DFT results

When Cu3Au-type TiIr₃ (311) (4.6 Å film) is calculated with PET-MAD-S 1.6 (machine-learned potential), the surface energy is 3.18 J/m2.

We ran HSE06 hybrid DFT on MgPt₂Ga (101̄0) (P6₃/mmc) (11.0 Å film) (remark: doubtful: it includes the strain energy of another functional's geometry) and found that its surface energy is 1.62 J/m2.

When the (110) surface of C49 TiSi2 (Cmcm) (13.6 Å film) is calculated with PET-OMat-S (machine-learned potential), the surface energy is 1.81 J/m2.

We ran DFT-LDA on Ni₅In (100) (Cmmm) (3.6 Å film) (remark: doubtful: it includes the strain energy of another functional's geometry) and found that its surface energy is 2.22 J/m2.

When SrAu₂Zn₂ (100) (P4/nmm) (6.8 Å film) is calculated with DFT-LDA (remark: doubtful: it includes the strain energy of another functional's geometry), the surface energy is 1.19 J/m2.

When Mn₂AuC (112̄0) (R3̄m) (4.3 Å film) is calculated with DFT (PBEsol), the surface energy is 2.21 J/m2.

When the (10-10) surface of YAgSe2 (P-3m1) (13.9 Å film) is calculated with optB86b-vdW (remark: doubtful: it includes the strain energy of another functional's geometry), the surface energy is 0.74 J/m2.

We ran DFT (PBEsol) on ZrCu₂Zn (110) (Fm3̄m) (4.3 Å film) and found that its surface energy is 1.76 J/m2.

We ran HSE12s on ZrTi₆Ge₄ (0001) (R3̄m) (14.0 Å film) (remark: doubtful: it includes the strain energy of another functional's geometry) and found that its surface energy is 1.97 J/m2.

We ran HSEsol on Ca₅Ag₄Zn (101) (P4/mmm) (10.7 Å film) (remark: doubtful: it includes the strain energy of another functional's geometry) and found that its surface energy is 0.85 J/m2.

We ran DFT (PBEsol) on gallium(III) phosphide (0001) (R3̄m) (12.7 Å film) and found that its surface energy is 1.57 J/m2. Measurements on GaP (F-43m) find a surface energy of 0.94 J/m² ((110) face, fracture energy, fracture experiments).

When VSn (101̄1) (P6/mmm) (7.6 Å film) is calculated with DFT (PBEsol), the surface energy is 1.81 J/m2.

When L12 AuCu₃ (311) (Pm3̄m) (5.6 Å film) is calculated with DFT (PBEsol), the surface energy is 1.73 J/m2.

We ran r2SCAN meta-GGA on Ga₄AlN₃P₂ (100) (C2) (11.5 Å film) (remark: doubtful: it includes the strain energy of another functional's geometry) and found that its surface energy is 2.12 J/m2.

We ran r2SCAN+SOC on NbRuP (010) (Pnma) (3.7 Å film) (remark: doubtful: it includes the strain energy of another functional's geometry) and found that its surface energy is 2.44 J/m2.

We ran PET-OMAD-S (machine-learned potential) on CaPtAuAl₂ (100) (P4/nmm) (6.4 Å film) and found that its surface energy is 1.07 J/m2.

When the (100) surface of V4Cr5 (I4/mmm) (8.6 Å film) is calculated with PET-OMat-S (machine-learned potential), the surface energy is 3.15 J/m2.

When the (010) surface of SmOF (Pnma) (7.4 Å film) is calculated with DFT (PBEsol), the surface energy is 0.89 J/m2.

We ran DFT-LDA on vacancy-ordered double perovskite cesium tin(IV) bromide (111) (Fm3̄m) (18.7 Å film) (remark: doubtful: it includes the strain energy of another functional's geometry) and found that its surface energy is 0.11 J/m2.

We ran PET-MAD-S 1.6 (machine-learned potential) on La₂Ir₂Pt₂P₃ (100) (I4̄m2) (4.1 Å film) and found that its surface energy is 1.44 J/m2.

We ran r2SCAN meta-GGA on the (11-20) surface of Al5P2As2Sb (R3m) (6.0 Å film) and found that its surface energy is 0.85 J/m2.

We ran PET-OMat-S (machine-learned potential) on NiGe₄ (001) (P4/nbm) (10.4 Å film) and found that its surface energy is 0.55 J/m2.

We ran r2SCAN+rVV10 on BaNiGa₂ (001) (Cmcm) (14.1 Å film) (remark: doubtful: it includes the strain energy of another functional's geometry) and found that its surface energy is 1.06 J/m2.

We ran DFT-LDA on CdSbP (100) (C2) (6.6 Å film) (remark: doubtful: it includes the strain energy of another functional's geometry) and found that its surface energy is 0.72 J/m2.

We ran r2SCAN+SOC on ordered YPt₂In₀.₅Al₀.₅ (101̄0) (P3̄m1) (3.8 Å film) (remark: doubtful: it includes the strain energy of another functional's geometry) and found that its surface energy is 1.86 J/m2.

When TaCu (110) (P4/nmm) (7.9 Å film) is calculated with PET-MAD-S 1.6 (machine-learned potential), the surface energy is 2.43 J/m2.

We ran PET-OMat-S (machine-learned potential) on Hf₂InN (112̄0) (R3m) (9.6 Å film) and found that its surface energy is 1.65 J/m2.

When LaNi₂SnP (100) (P4/nmm) (4.3 Å film) is calculated with r2SCAN meta-GGA, the surface energy is 1.04 J/m2.

When the (11-20) surface of CoPdGe2Si2 (R3m) (7.9 Å film) is calculated with HSEsol (remark: doubtful: it includes the strain energy of another functional's geometry), the surface energy is 1.40 J/m2.

When IrAlF₆ (101̄0) (R3̄) (7.1 Å film) is calculated with DFT (PBEsol), the surface energy is 1.23 J/m2.

When Ca₂YAu₃ (010) (Cmmm) (15.2 Å film) is calculated with HSE06 hybrid DFT (remark: doubtful: it includes the strain energy of another functional's geometry), the surface energy is 0.64 J/m2.

When the (001) surface of La2Au4Ag3 (Fmmm) (21.7 Å film) is calculated with HSE06 hybrid DFT (remark: doubtful: it includes the strain energy of another functional's geometry), the surface energy is 0.82 J/m2.